Relaxed structures from a DFT study of Si on C's site next to a vacancy of C in SiC (P63mc)

They can include metastable forms and reference structures, such as a clean host or a free molecule. Learned potentials proposed many of the starting structures, and made any amorphous part.

A periodic cell (C78Si81, charge +2), relaxed in HSE06:
159
Lattice="-6.1558 10.6622 0 7.6948 -2.6655 -10.0772 -12.3116 -5.3311 0" pbc="T T T"
Si -6.156 -5.324 -10.076
Si 4.619 -2.665 -10.076
Si 7.69 -2.66 -10.076
Si 3.069 5.331 -10.073
C -6.144 -5.307 -8.189
C -3.082 -5.306 -8.191
C -7.666 -2.657 -8.192
C -1.541 -2.656 -8.197
C 1.544 -2.674 -8.194
C 4.616 -2.661 -8.188
C -4.58 -2.6 -8.191
C 0.05 -0.054 -8.198
C -9.247 0.003 -8.184
C -6.19 0.018 -8.195
C 3.091 0.002 -8.19
Si -1.623 2.523 -8.206
C -4.699 2.633 -8.202
C -10.782 2.683 -8.19
C -7.745 2.68 -8.195
C 1.61 2.664 -8.186
C -6.159 5.318 -8.191
C 0.008 5.348 -8.184
C -3.115 5.367 -8.191
Si -4.616 -6.207 -7.563
Si 0.03 -3.578 -7.551
Si -6.14 -3.53 -7.556
Si -3.079 -3.541 -7.551
Si -7.717 -0.89 -7.554
Si 4.63 -0.884 -7.561
Si -9.262 1.781 -7.561
Si -6.238 1.793 -7.565
Si 3.129 1.78 -7.553
Si -7.71 4.451 -7.563
Si -3.086 7.121 -7.557
Si 0.004 7.125 -7.562
Si -1.322 -0.997 -7.462
Si 1.594 -0.932 -7.547
Si -4.685 -0.842 -7.502
Si -3.399 1.471 -7.466
Si 0.216 1.668 -7.458
Si -4.614 4.425 -7.547
Si 1.535 4.439 -7.545
Si -1.569 4.604 -7.476
C -7.697 -6.222 -5.671
C -9.222 -3.555 -5.658
C -6.152 -3.549 -5.667
C -3.079 -3.546 -5.667
C -10.779 -0.893 -5.651
C -7.699 -0.888 -5.662
C 1.545 -0.897 -5.658
C -12.319 1.776 -5.667
C -9.244 1.777 -5.666
C -6.17 1.774 -5.674
C -10.774 4.447 -5.67
C -7.697 4.444 -5.671
C -4.611 4.427 -5.66
C -6.154 7.104 -5.665
C -3.085 7.105 -5.661
C -4.629 -0.89 -5.637
C -1.535 -0.883 -5.649
C -3.121 1.729 -5.614
C 0.044 1.755 -5.597
C -1.546 4.468 -5.607
Si -6.163 -5.331 -5.061
Si -10.784 2.666 -5.065
Si -7.701 2.665 -5.06
Si -1.538 2.656 -5.055
Si -9.235 5.332 -5.057
Si -9.226 -5.33 -5.035
Si -10.747 -2.662 -5.005
Si -7.69 -2.663 -5.035
Si -4.621 -2.671 -5.038
Si -1.54 -2.686 -5.032
Si -12.31 0.007 -5.023
Si -9.239 0 -5.045
Si -6.175 0.007 -5.029
Si -3.095 -0.019 -4.983
Si 0.031 -0.001 -4.991
Si -4.642 2.659 -5.019
Si -6.151 5.319 -5.049
Si -3.088 5.336 -5.012
Si -4.615 7.99 -5.028
Si -1.546 7.995 -5.048
C -4.618 -2.656 -3.164
C -9.229 -0.001 -3.152
C -13.862 2.664 -3.154
C -10.785 2.662 -3.166
C -7.681 2.659 -3.177
C -1.543 2.659 -3.158
C -12.328 5.333 -3.176
C -9.235 5.339 -3.165
C -6.146 5.326 -3.167
C -7.693 8.006 -3.162
C -9.239 -5.331 -3.149
C -10.765 -2.659 -3.128
C -7.694 -2.663 -3.148
C -12.313 0.001 -3.138
C -6.155 0.001 -3.148
C -3.074 -0.014 -3.122
C 0 -0.008 -3.125
C -4.621 2.663 -3.139
C -3.084 5.333 -3.134
C -4.621 7.994 -3.144
Si -10.771 0.87 -2.56
Si -9.216 3.541 -2.615
Si -12.335 3.565 -2.573
Si -10.801 6.235 -2.57
Si -7.668 6.231 -2.563
Si -10.772 -4.439 -2.508
Si -7.705 -4.439 -2.524
Si -12.315 -1.78 -2.517
Si -9.228 -1.777 -2.511
Si -6.157 -1.776 -2.521
Si -3.078 -1.788 -2.508
Si -13.857 0.889 -2.519
Si -7.69 0.888 -2.529
Si -4.618 0.887 -2.51
Si -1.538 0.89 -2.506
Si -15.399 3.557 -2.518
Si -6.153 3.557 -2.524
Si -3.078 3.552 -2.518
Si -4.618 6.22 -2.512
Si -6.155 8.882 -2.505
C -9.208 3.52 -0.716
C -10.815 6.238 -0.697
C -7.66 6.238 -0.686
C -10.779 -4.433 -0.621
C -12.313 -1.763 -0.62
C -9.231 -1.769 -0.617
C -6.157 -1.777 -0.628
C -13.852 0.895 -0.626
C -10.766 0.88 -0.624
C -7.686 0.886 -0.633
C -4.616 0.888 -0.621
C -1.541 0.895 -0.618
C -15.397 3.558 -0.623
C -12.327 3.559 -0.632
C -6.156 3.555 -0.626
C -3.077 3.556 -0.624
C -13.861 6.218 -0.628
C -4.617 6.221 -0.62
C -9.235 8.88 -0.619
C -6.16 8.887 -0.616
Si -10.768 2.673 -0.37
Si -9.237 5.347 -0.28
Si -10.776 -2.656 -0.001
Si -7.692 -2.667 -0.004
Si -12.325 0.01 -0.003
Si -9.21 0 -0.014
Si -6.146 -0.006 -0.006
Si -13.876 2.66 -0.004
Si -7.672 2.651 -0.023
Si -4.611 2.665 -0.003
Si -15.405 5.337 -0.003
Si -12.322 5.344 -0.013
Si -6.151 5.33 -0.002
Si -3.079 5.332 -0.003
Si -10.776 8 -0.006
Si -7.698 7.997 0.001

A periodic cell (C78Si81, charge +1, net moment 1 μB), relaxed in HSE06:
159
Lattice="-6.1558 10.6622 0 7.6948 -2.6655 -10.0772 -12.3116 -5.3311 0" pbc="T T T"
Si 1.586 2.67 -10.076
Si -4.825 2.55 -9.991
Si -1.34 2.565 -9.987
Si -3.074 5.783 -9.825
C -6.143 -5.314 -8.195
C -3.061 -5.332 -8.194
C -7.696 -2.666 -8.192
C -4.613 -2.661 -8.195
C -1.532 -2.671 -8.195
C 1.51 -2.623 -8.208
C 4.648 -2.615 -8.211
C -9.256 0 -8.187
C -6.179 -0.016 -8.191
C -3.077 -0.012 -8.194
C 0.003 -0.001 -8.184
C 3.079 0.013 -8.191
C -10.781 2.663 -8.194
C -7.707 2.655 -8.186
C 1.543 2.665 -8.179
C -6.095 5.326 -8.193
C -0.062 5.332 -8.19
C -4.662 2.593 -8.119
C -1.501 2.605 -8.115
Si -3.075 7.182 -7.682
Si -4.612 -6.218 -7.565
Si -3.074 -3.552 -7.567
Si -6.151 -3.543 -7.563
Si 0.006 -3.548 -7.559
Si -7.713 -0.9 -7.552
Si -4.624 -0.887 -7.569
Si -1.535 -0.896 -7.556
Si 1.542 -0.869 -7.551
Si 4.625 -0.856 -7.563
Si -9.25 1.776 -7.553
Si -7.684 4.429 -7.561
Si -0.008 7.121 -7.558
Si -6.206 1.735 -7.511
Si -3.079 1.738 -7.536
Si 0.041 1.746 -7.504
Si 3.087 1.782 -7.549
Si -4.671 4.328 -7.488
Si -1.488 4.338 -7.485
Si 1.526 4.435 -7.548
C -3.079 7.071 -5.75
C -7.704 -6.222 -5.68
C -9.229 -3.554 -5.655
C -6.157 -3.549 -5.672
C -3.078 -3.55 -5.676
C -10.778 -0.891 -5.659
C -7.702 -0.892 -5.658
C -4.621 -0.868 -5.685
C -1.538 -0.89 -5.661
C 1.543 -0.895 -5.664
C -12.313 1.776 -5.669
C -9.242 1.778 -5.66
C -3.076 1.772 -5.651
C -10.773 4.444 -5.673
C -7.686 4.438 -5.678
C -6.159 7.104 -5.669
C -6.177 1.766 -5.636
C 0.019 1.762 -5.629
C -4.621 4.424 -5.641
C -1.533 4.428 -5.639
Si -6.168 -5.334 -5.065
Si -4.618 -2.639 -5.08
Si -9.225 5.33 -5.067
Si -4.615 7.984 -5.067
Si -1.546 7.989 -5.071
Si -10.762 -2.667 -5.02
Si -7.691 -2.667 -5.032
Si -1.544 -2.666 -5.039
Si -12.302 0.008 -5.029
Si -9.237 0.001 -5.035
Si -6.164 -0.006 -5.031
Si -3.079 -0.004 -5.038
Si 0.005 -0.015 -5.025
Si 3.077 -0.001 -5.038
Si -4.623 2.64 -5.022
Si -1.532 2.642 -5.02
Si -10.776 2.672 -5.038
Si -7.705 2.667 -5.031
Si -6.165 5.335 -5.034
Si -3.078 5.324 -5.048
C -9.239 -5.331 -3.153
C -4.617 -2.607 -3.214
C -3.077 0.014 -3.152
C -13.864 2.663 -3.175
C -7.701 2.679 -3.15
C -12.332 5.328 -3.186
C -9.218 5.332 -3.188
C -6.154 5.334 -3.152
C -3.077 5.335 -3.165
C -4.615 7.991 -3.17
C -10.766 -2.661 -3.139
C -7.687 -2.662 -3.137
C -12.31 0.007 -3.15
C -9.236 0.004 -3.149
C -6.159 0.012 -3.147
C 0 -0.005 -3.144
C -10.777 2.675 -3.147
C -4.618 2.671 -3.145
C -1.533 2.673 -3.146
C -7.701 7.999 -3.143
Si -10.775 6.264 -2.698
Si -10.776 -4.442 -2.517
Si -7.703 -4.445 -2.519
Si -12.304 -1.769 -2.517
Si -9.227 -1.772 -2.511
Si -6.148 -1.759 -2.521
Si -3.085 -1.757 -2.525
Si -13.853 0.891 -2.527
Si -10.772 0.897 -2.518
Si -7.702 0.903 -2.527
Si -4.618 0.897 -2.52
Si -1.533 0.898 -2.523
Si -15.397 3.553 -2.53
Si -12.325 3.557 -2.533
Si -9.237 3.568 -2.522
Si -6.158 3.56 -2.519
Si -3.076 3.559 -2.522
Si -7.692 6.22 -2.519
Si -4.613 6.221 -2.525
Si -6.157 8.882 -2.522
C -10.798 -4.438 -0.625
C -12.299 -1.759 -0.626
C -9.228 -1.772 -0.617
C -6.196 -1.689 -0.621
C -3.033 -1.682 -0.624
C -13.854 0.873 -0.633
C -10.771 0.897 -0.626
C -7.715 0.917 -0.638
C -4.618 0.908 -0.624
C -1.515 0.936 -0.637
C -12.352 3.504 -0.631
C -9.214 3.525 -0.625
C -15.404 3.551 -0.631
C -6.152 3.562 -0.624
C -3.074 3.56 -0.629
C -13.929 6.218 -0.62
C -7.621 6.223 -0.619
C -4.591 6.223 -0.629
C -6.16 8.887 -0.623
Si -10.779 6.372 -0.473
Si -10.77 -2.661 -0.006
Si -7.688 -2.662 -0.009
Si -13.835 -2.636 -0.006
Si -15.381 -0.003 -0.004
Si -12.306 0.01 -0.006
Si -9.236 0.007 -0.006
Si -0.01 0.007 -0.007
Si -6.195 0.069 -0.019
Si -3.036 0.08 -0.021
Si -13.882 2.633 -0.006
Si -10.776 2.669 -0.004
Si -7.685 2.662 -0.001
Si -4.612 2.681 -0.004
Si -15.441 5.327 -0.003
Si -7.702 8.004 -0.009
Si -4.624 7.995 -0.003

A periodic cell (C78Si81, charge -1, net moment 1 μB), relaxed in HSE06:
159
Lattice="-6.1558 10.6622 0 7.6948 -2.6655 -10.0772 -12.3116 -5.3311 0" pbc="T T T"
Si 0.011 -5.32 -10.068
Si 0.007 -0.002 -10.072
Si -7.74 2.664 -10.076
Si 1.581 2.671 -10.071
Si -0.01 5.344 -10.068
Si -4.814 2.559 -9.973
Si -1.351 2.575 -9.966
Si -3.076 5.817 -9.772
C -6.149 -5.314 -8.192
C -3.078 -5.334 -8.191
C -7.696 -2.67 -8.19
C -4.616 -2.659 -8.193
C -1.539 -2.667 -8.194
C 1.505 -2.626 -8.203
C 4.654 -2.617 -8.206
C -9.238 -0.005 -8.185
C -6.176 -0.016 -8.189
C -3.076 -0.007 -8.192
C 0.006 0.001 -8.18
C 3.078 0.006 -8.19
C -10.776 2.664 -8.193
C -7.709 2.655 -8.184
C 1.548 2.662 -8.177
C -6.144 5.321 -8.186
C -0.011 5.326 -8.183
C -4.669 2.598 -8.109
C -1.493 2.612 -8.103
Si -3.074 7.082 -7.759
Si -4.618 -6.22 -7.566
Si -3.076 -3.554 -7.569
Si 0.004 -3.563 -7.569
Si -6.153 -3.546 -7.563
Si -7.705 -0.899 -7.555
Si -4.621 -0.881 -7.57
Si -1.534 -0.892 -7.559
Si 1.539 -0.886 -7.555
Si 4.622 -0.874 -7.565
Si -9.245 1.774 -7.556
Si 3.083 1.776 -7.552
Si -7.681 4.438 -7.565
Si 1.524 4.441 -7.554
Si -0.006 7.104 -7.568
Si -6.191 1.751 -7.514
Si -3.078 1.762 -7.546
Si 0.027 1.76 -7.507
Si -4.546 4.416 -7.535
Si -1.613 4.428 -7.53
C -3.079 7.051 -5.771
C -7.704 -6.227 -5.678
C -9.228 -3.559 -5.656
C -6.156 -3.551 -5.671
C -3.079 -3.55 -5.676
C -10.772 -0.895 -5.658
C -7.7 -0.895 -5.658
C -4.62 -0.867 -5.686
C -1.538 -0.891 -5.662
C 1.545 -0.901 -5.664
C -12.31 1.77 -5.671
C -9.242 1.775 -5.659
C -3.076 1.778 -5.653
C -10.776 4.442 -5.671
C -7.694 4.437 -5.675
C -6.162 7.098 -5.673
C -6.181 1.765 -5.635
C 0.023 1.758 -5.627
C -4.634 4.419 -5.63
C -1.521 4.422 -5.627
Si -6.169 -5.337 -5.061
Si -4.617 -2.638 -5.075
Si -9.227 5.329 -5.062
Si -3.078 5.305 -5.062
Si -4.606 7.966 -5.085
Si -1.555 7.971 -5.089
Si -10.764 -2.669 -5.025
Si -7.693 -2.669 -5.032
Si -1.539 -2.67 -5.042
Si -9.238 -0.002 -5.037
Si -6.163 -0.002 -5.033
Si -3.078 0.006 -5.042
Si 0.008 -0.017 -5.029
Si 3.077 -0.008 -5.04
Si -10.781 2.666 -5.041
Si -7.705 2.668 -5.033
Si -4.628 2.656 -5.031
Si -1.527 2.657 -5.03
Si -6.157 5.32 -5.041
Si 0.001 5.323 -5.037
C -9.238 -5.333 -3.153
C -4.617 -2.604 -3.214
C -6.159 0.014 -3.152
C -3.076 0.016 -3.157
C -13.864 2.659 -3.181
C -12.33 5.331 -3.181
C -9.223 5.336 -3.181
C -3.077 5.333 -3.161
C -4.613 7.986 -3.177
C -10.766 -2.662 -3.139
C -7.69 -2.664 -3.142
C -12.306 0.007 -3.147
C -9.235 0.004 -3.148
C 0.001 -0.007 -3.145
C -10.777 2.675 -3.147
C -7.702 2.68 -3.149
C -4.618 2.667 -3.143
C -1.533 2.668 -3.144
C -6.159 5.335 -3.149
C -7.699 7.997 -3.149
Si -10.776 6.273 -2.671
Si -10.776 -4.444 -2.517
Si -7.702 -4.444 -2.512
Si -12.307 -1.769 -2.518
Si -9.228 -1.773 -2.509
Si -6.153 -1.755 -2.514
Si -3.079 -1.753 -2.519
Si -13.854 0.887 -2.53
Si -10.773 0.897 -2.516
Si -7.7 0.904 -2.524
Si -4.617 0.896 -2.518
Si -1.534 0.897 -2.522
Si -15.396 3.548 -2.533
Si -12.326 3.557 -2.531
Si -9.237 3.571 -2.516
Si -6.157 3.561 -2.519
Si -3.076 3.557 -2.524
Si -7.692 6.222 -2.512
Si -4.612 6.217 -2.527
Si -6.154 8.877 -2.523
C -10.797 -4.438 -0.625
C -12.302 -1.759 -0.625
C -9.235 -1.771 -0.618
C -6.206 -1.688 -0.641
C -3.024 -1.681 -0.643
C -13.854 0.874 -0.632
C -10.771 0.899 -0.625
C -7.716 0.92 -0.637
C -4.618 0.904 -0.623
C -1.514 0.935 -0.636
C -12.351 3.507 -0.631
C -9.214 3.531 -0.622
C -15.4 3.551 -0.633
C -6.152 3.561 -0.622
C -3.076 3.558 -0.627
C -13.927 6.219 -0.617
C -7.624 6.224 -0.615
C -4.592 6.222 -0.628
C -6.153 8.885 -0.626
Si -10.779 6.41 -0.438
Si -10.772 -2.66 -0.001
Si -13.837 -2.64 -0.004
Si -15.383 -0.004 -0.003
Si -12.306 0.011 -0.005
Si -9.236 0.008 -0.003
Si -0.009 0.004 -0.005
Si -6.197 0.056 -0.012
Si -3.035 0.066 -0.014
Si -13.878 2.636 -0.003
Si -10.775 2.675 0
Si -4.614 2.674 -0.001
Si -4.621 7.995 0.001

A periodic cell (C78Si81, charge -2), relaxed in HSE06:
159
Lattice="-6.1558 10.6622 0 7.6948 -2.6655 -10.0772 -12.3116 -5.3311 0" pbc="T T T"
Si -0.009 -5.332 -10.068
Si -4.626 -2.673 -10.076
Si -1.559 -2.679 -10.066
Si 1.524 -2.659 -10.069
Si -9.234 0.026 -10.069
Si -6.156 0.005 -10.075
Si -3.082 0.001 -10.073
Si -0.008 0.009 -10.071
Si 3.073 0.018 -10.074
Si 6.128 0.017 -10.074
Si -4.611 2.673 -10.076
Si -1.534 2.682 -10.075
Si 1.542 2.689 -10.069
Si 4.612 2.672 -10.074
Si -3.078 5.343 -10.076
Si 0.006 5.37 -10.071
C -6.265 -5.277 -8.264
C -1.576 -2.69 -8.172
C 1.493 -2.66 -8.183
C -7.705 -2.646 -8.189
C -4.666 -2.616 -8.189
C 4.53 -2.641 -8.196
C -9.217 0.002 -8.182
C -6.15 0 -8.189
C -3.083 0.004 -8.184
C -0.021 0.007 -8.186
C 3.037 0.012 -8.19
C -7.58 2.613 -8.189
C -4.579 2.67 -8.186
C -1.526 2.687 -8.188
C 1.534 2.694 -8.184
C -6.119 5.331 -8.177
C -3.067 5.346 -8.187
C 0.012 5.391 -8.179
Si -3.46 -5.587 -8.049
Si -10.761 3.192 -8.033
Si -6.175 -3.6 -7.579
Si -7.691 -0.892 -7.558
Si -4.638 -0.878 -7.56
Si -1.553 -0.894 -7.558
Si 1.522 -0.879 -7.564
Si 4.632 -0.845 -7.586
Si -6.099 1.755 -7.555
Si -3.057 1.785 -7.562
Si 0.004 1.791 -7.565
Si 3.076 1.79 -7.57
Si -4.59 4.447 -7.553
Si -1.525 4.471 -7.56
Si 1.546 4.483 -7.552
Si -3.119 7.129 -7.561
Si -0.028 -3.565 -7.542
Si -3.172 -3.458 -7.458
Si -9.112 1.762 -7.502
Si -7.583 4.355 -7.493
Si -0.132 7.161 -7.465
C -7.681 -6.216 -5.681
C -6.148 -3.564 -5.669
C -9.231 -3.547 -5.675
C -10.768 -0.867 -5.661
C -7.688 -0.895 -5.659
C -4.623 -0.888 -5.663
C -1.541 -0.884 -5.668
C 1.538 -0.881 -5.672
C -6.136 1.771 -5.656
C -3.073 1.78 -5.671
C 0.003 1.789 -5.676
C -4.602 4.449 -5.657
C -1.534 4.455 -5.669
C -3.085 7.121 -5.665
C -3.081 -3.521 -5.586
C -12.34 1.776 -5.594
C -9.186 1.76 -5.601
C -7.644 4.422 -5.594
C -6.164 7.109 -5.647
C -10.739 4.428 -5.537
Si -6.099 -5.362 -5.069
Si -9.209 -5.332 -5.069
Si -10.765 -2.65 -5.06
Si -7.678 -2.679 -5.051
Si -3.086 0 -5.051
Si -0.001 0.008 -5.06
Si -1.539 2.676 -5.06
Si -4.633 -2.665 -5.018
Si -1.543 -2.655 -5.016
Si -12.312 0.013 -5.025
Si -9.217 0.002 -5.021
Si -6.156 -0.002 -5.034
Si -13.858 2.687 -5.023
Si -10.751 2.694 -5.025
Si -7.669 2.657 -4.996
Si -4.61 2.669 -5.039
Si -9.242 5.307 -5.024
Si -6.14 5.331 -5.009
Si -3.07 5.347 -5.042
Si -4.621 8.006 -5.042
C -9.215 -5.332 -3.19
C -10.774 -2.652 -3.181
C -7.691 -2.666 -3.159
C -12.312 0.008 -3.15
C -3.093 0.003 -3.17
C -0.009 0.009 -3.183
C -4.622 2.673 -3.155
C -1.552 2.681 -3.189
C -3.075 5.349 -3.158
C -4.613 8.01 -3.156
C -4.627 -2.658 -3.131
C -9.233 -0.002 -3.138
C -6.163 0.003 -3.141
C -10.766 2.648 -3.115
C -13.855 2.679 -3.136
C -7.685 2.666 -3.112
C -12.316 5.34 -3.141
C -9.208 5.345 -3.114
C -6.142 5.347 -3.124
C -7.692 8.01 -3.137
Si -10.753 -4.446 -2.598
Si -12.33 -1.766 -2.552
Si -1.56 0.908 -2.56
Si -7.687 -4.442 -2.525
Si -9.224 -1.775 -2.538
Si -6.163 -1.775 -2.509
Si -3.083 -1.768 -2.518
Si -13.848 0.9 -2.517
Si -10.773 0.886 -2.504
Si -7.701 0.889 -2.5
Si -4.625 0.897 -2.519
Si -15.387 3.569 -2.52
Si -12.303 3.564 -2.518
Si -9.235 3.562 -2.506
Si -6.154 3.566 -2.502
Si -3.087 3.57 -2.532
Si -10.771 6.217 -2.518
Si -7.688 6.235 -2.497
Si -4.609 6.238 -2.508
Si -6.154 8.895 -2.533
C -10.731 -4.459 -0.756
C -12.346 -1.761 -0.691
C -9.22 -1.768 -0.655
C -1.577 0.916 -0.699
C -3.104 3.577 -0.662
C -6.154 8.892 -0.651
C -6.164 -1.771 -0.615
C -13.854 0.896 -0.625
C -10.779 0.885 -0.61
C -7.712 0.891 -0.606
C -4.635 0.901 -0.625
C -15.386 3.564 -0.626
C -12.311 3.56 -0.617
C -9.238 3.565 -0.609
C -6.165 3.571 -0.612
C -13.845 6.226 -0.624
C -10.769 6.231 -0.618
C -7.69 6.248 -0.602
C -4.615 6.244 -0.618
C -9.238 8.902 -0.624
Si -10.787 -2.683 -0.154
Si 0.009 0.044 -0.142
Si -3.084 0.021 -0.006
Si -15.383 5.339 -0.003
